Wulff shape of wurtzite (P63mc) GaN, with water at a chemical potential of -1.0 eV from a free molecule's energy at 0 K, built from the faces (0001), (10-10), (11-20)
functional: r2SCAN+rVV10
remark: not checked against measurements
area share of the (10-10) faces: 17 %
area share of the (0001) faces: 20 %
area share of the (11-20) faces: 63 %